Computed values

With HISS, we obtain for Ca$_{6}$S$_{2}$OCl$_{6}$ (space group P-31m) (remark: doubtful: it includes the strain energy of another functional's geometry) a ΔH$_{mix}$ relative to Ca$_{2}$SCl$_{2}$ (P-3m1) and Ca$_{2}$OCl$_{2}$ (P-3m1) of 35.10 meV atom⁻¹.